Calculated properties

When an O vacancy in amorphous In-Ga-Sn oxide (In:Ga:Sn = 1:1:1) (12 sampled sites that can trap electrons, Fermi level at the conduction band minimum) is calculated with HSE (remark: a learned potential made the glass; not checked against measurements), the proportion of sites with a stable charge of +2 is 75 % and the proportion of sites with a stable charge of 0 is 25 %.